Simulation summary

Formula & Symmetry & Case & Functional & Remark & Initial-state O 1s binding-energy shift from the perfect crystal (one atom 3.1 Å from the defect's centre, the higher in value of 2 sorts there) [eV] & Initial-state O 1s binding-energy shift from the perfect crystal (mean over 2 atoms 3.3 Å from the defect's centre, the lower in value of 2 sorts there) [eV] & Initial-state O 1s binding-energy shift from the perfect crystal (one atom 3.3 Å from the defect's centre, the higher in value of 2 sorts there) [eV] & Initial-state O 1s binding-energy shift from the perfect crystal (one atom 3.4 Å from the defect's centre) [eV] & Initial-state O 1s binding-energy shift from the perfect crystal (one atom 3.5 Å from the defect's centre) [eV] & Initial-state O 1s binding-energy shift from the perfect crystal (one atom 4.3 Å from the defect's centre) [eV] \\
\hline
ordered Hf$_{0.5}$Zr$_{0.5}$O$_{2}$ & Pc, no. 7 & La-on-Hf substitution complexed with an interstitial H atom (La$_{\mathrm{Hf}}$–H$_{\mathrm{i}}$), defect with net charge -2 in the polar orthorhombic polymorph, (001) planes occupied alternately by hafnium and zirconium & r²SCAN & such values missed their lab check & -0.15 & -0.46 & -0.34 & -0.13 & -0.54 & -0.50 \\